Computed values

- InN (indium nitride), (10-10)-oriented surface, 6.1 Å thick film: HSEsol ionization potential (IP) 5.8 eV